DFT results

| Compound | Space group | Functional | net spin moment [μ_B/atom] |
|---|---|---|---|
| TiCr3N4 | Pm-3m | DFT-PBE | 0.99 |